First-principles data

- ordered Ba₂InAl₀.₅Ga₀.₅O₅ (Imm2): HSE06 (remark: doubtful: it includes the strain energy of another functional's geometry) mixing energy relative to Ba₂InGaO₅ and Ba₂InAlO₅ in the Ima2 structure -0.405 meV per atom
- SrAuO₂ (strontium gold oxide) (P4/mmm): PET-OMAD-S (machine-learned potential) minimum optical phonon frequency ω_min at the Γ point (imaginary modes negative) 15.40 cm^-1